We ran optB88-vdW//rev-vdW-DF2 on Si-terminated NbSi2(10-12) with an adlayer of OH (1.53 nm² cell) (remark: not checked against measurements; the surface itself rearranges) and found that its mean formation energy per adsorbate (7.8 per nm², against H2O(g) and H2(g)) is -1.17 eV, its mean formation energy per adsorbate (9.8 per nm², against H2O(g) and H2(g)) is -1.18 eV, its mean formation energy per adsorbate (11.7 per nm², against H2O(g) and H2(g)) is -1.15 eV and its mean formation energy per adsorbate (13.7 per nm², against H2O(g) and H2(g)) is -1.14 eV.
When SiH adsorbed on Si-terminated tetragonal MoSi2(112) (1.24 nm² cell) is calculated with r2SCAN+rVV10//rev-vdW-DF2 (remark: not checked against measurements; the surface itself rearranges), the mean formation energy per adsorbate (13.7 per nm², against SiH4(g) and H2(g)) is -0.01 eV.
When an overlayer of Cl atoms on the mixed Si/Ti termination of C54-type TiSi2(131) (axes chosen so that a < b < c) (1.11 nm² cell) is calculated with r2SCAN+rVV10//rev-vdW-DF2 (remark: not checked against measurements; the surface itself rearranges; at best metastable in rev-vdW-DF2; a forced packing, past saturation), the mean formation energy per adsorbate (11.8 per nm², against Cl2(g)) is -1.75 eV.
When an adlayer of TaCp on N-terminated ε-TaN(10-11) (1.96 nm² cell) is calculated with rev-vdW-DF2 (remark: not checked against measurements; a forced packing, past saturation), the mean formation energy per adsorbate (4.6 per nm², against Ta(s), CH4(g) and H2(g)) is 4.64 eV and the mean formation energy per adsorbate (5.1 per nm², against Ta(s), CH4(g) and H2(g)) is 5.05 eV.
We ran RPBE//rev-vdW-DF2 on a CH3COCHCOCH3 adsorbate layer on the rhodium (211) surface (1.78 nm² cell, acac: acetylacetonate) (remark: not checked against measurements) and found that its mean formation energy per adsorbate (0.6 per nm², against CH4(g), H2O(g) and H2(g)) is 5.85 eV, its mean formation energy per adsorbate (1.1 per nm², against CH4(g), H2O(g) and H2(g)) is 5.86 eV, its mean formation energy per adsorbate (1.7 per nm², against CH4(g), H2O(g) and H2(g)) is 5.99 eV, its mean formation energy per adsorbate (2.2 per nm², against CH4(g), H2O(g) and H2(g)) is 6.06 eV, its mean formation energy per adsorbate (2.8 per nm², against CH4(g), H2O(g) and H2(g)) is 6.50 eV and its mean formation energy per adsorbate (3.4 per nm², against CH4(g), H2O(g) and H2(g)) is 6.82 eV.
When an adlayer of atomic O on Ru(10-11) (0.93 nm² cell) is calculated with RPBE//rev-vdW-DF2, the mean formation energy per adsorbate (1.1 per nm², against O2(g)) is -2.69 eV, the mean formation energy per adsorbate (4.3 per nm², against O2(g)) is -2.60 eV, the mean formation energy per adsorbate (7.6 per nm², against O2(g)) is -2.41 eV, the mean formation energy per adsorbate (9.7 per nm², against O2(g)) is -2.19 eV, the mean formation energy per adsorbate (11.9 per nm², against O2(g)) is -1.96 eV and the mean formation energy per adsorbate (15.1 per nm², against O2(g)) is -1.67 eV.
When N(CH3)2/NiAl(110), Al/Ni-terminated surface (0.94 nm² cell) is calculated with rev-vdW-DF2 (remark: not checked against measurements; the surface itself rearranges; at best metastable in rev-vdW-DF2; a forced packing, past saturation), the mean formation energy per adsorbate (7.5 per nm², against CH4(g), NH3(g) and H2(g)) is 2.92 eV.
When Al-terminated Al3Ti(110) with an adlayer of Al(CH3) (1.4 nm² cell) is calculated with RPBE//rev-vdW-DF2 (remark: not checked against measurements; at best metastable in rev-vdW-DF2), the mean formation energy per adsorbate (12.1 per nm², against Al(s), CH4(g) and H2(g)) is 1.28 eV and the mean formation energy per adsorbate (12.9 per nm², against Al(s), CH4(g) and H2(g)) is 1.42 eV.
We ran r2SCAN+rVV10//rev-vdW-DF2 on Si-terminated NiSi2(111) with an adlayer of CH (1.15 nm² cell) (remark: not checked against measurements; the surface itself rearranges; lies above a mixture of thinner and denser layers in rev-vdW-DF2) and found that its mean formation energy per adsorbate (3.5 per nm², against CH4(g) and H2(g)) is 1.89 eV.
When atomic Si adlayer on Al-terminated θ-CuAl2(001) (1.46 nm² cell) is calculated with r2SCAN+rVV10//rev-vdW-DF2 (remark: not checked against measurements; the surface itself rearranges), the mean formation energy per adsorbate (10.9 per nm², against SiH4(g) and H2(g)) is 0.06 eV.
We ran optB88-vdW//rev-vdW-DF2 on CN on CsCl-type RuSi(110) with mixed Ru/Si termination (0.97 nm² cell) (remark: not checked against measurements; the surface itself rearranges; lies above a mixture of thinner and denser layers in rev-vdW-DF2) and found that its mean formation energy per adsorbate (7.2 per nm², against CH4(g), NH3(g) and H2(g)) is 2.70 eV, its mean formation energy per adsorbate (9.3 per nm², against CH4(g), NH3(g) and H2(g)) is 2.89 eV and its mean formation energy per adsorbate (10.3 per nm², against CH4(g), NH3(g) and H2(g)) is 3.02 eV.
We ran rev-vdW-DF2 on an adlayer of Al(CH3) on W(110) (1.14 nm² cell) (remark: not checked against measurements; a forced packing, past saturation) and found that its mean formation energy per adsorbate (11.4 per nm², against Al(s), CH4(g) and H2(g)) is -0.45 eV and its mean formation energy per adsorbate (12.3 per nm², against Al(s), CH4(g) and H2(g)) is -0.16 eV.